First-principles data

When Cs2Be2Br5Cl (Cm) is calculated with optPBE-vdW, the E_form is -1.7 eV atom⁻¹. When HfSiCSn (R3m) is calculated with DFT-PBEsol, the E_form is 0.5 eV atom⁻¹. We ran PET-OMAD-S (machine-learned potential) on In3AsS3 (Cm) (remark: without LO-TO splitting) and found that its ω_max(Γ) is 336 cm-1. When Ba4O3 (P-43m) (+1.2% biaxial strain in the (111) plane) is calculated with mBEEF, the average volume per atom is 32 Å3/atom. When Ni7Cu (Fm-3m) is calculated with DFT-PBEsol, the spin polarization near the Fermi level is -73.12 % and the highest spin magnetic moment among all atomic sites is 0.614 μ_B. When WRuCu2 (I-4m2) is calculated with HSE12s, the calculated E_gap is 0.0 eV. We ran DFT-PBEsol on Rb2AuBr (Cmcm) (remark: doubtful: the gap is so narrow that the bands may be inverted) and found that its direction-averaged hole mass mh (harmonic mean) is 0.777 m₀. When Ti2CuAl3 (R-3m) is calculated with vdW-DF-cx, the density of electronic states g(E) within roughly 0.4 eV on either side of the Fermi level is 0.859 states/eV per atom, the spin polarization near the Fermi level is -4.03 % and the highest spin magnetic moment among all atomic sites is 0.201 μ_B. When CNH6F (R3m) (+0.5% biaxial strain in the (0001) plane) is calculated with HSE06+D3 (remark: without LO-TO splitting), the ω_max(Γ) is 3158 cm-1. When MgCdO2 (R3m) is calculated with r2SCAN+D3(BJ), the calculated E_gap is 1.2 eV. When Ni4CuAgAl6 (C2/m) (on the lattice of Ti4CuAgAl6) is calculated with SOGGA, the calculated E_gap is 0.0 eV. We ran DFT-r2SCAN on Cd2Zn4SeTe5 (P3m1) and found that its a is 4.366 Å, its lattice constant c is 21.58 Å, its mass density is 5.608 g/cc and its mean nearest-neighbour (NN) spacing is 2.643 Å.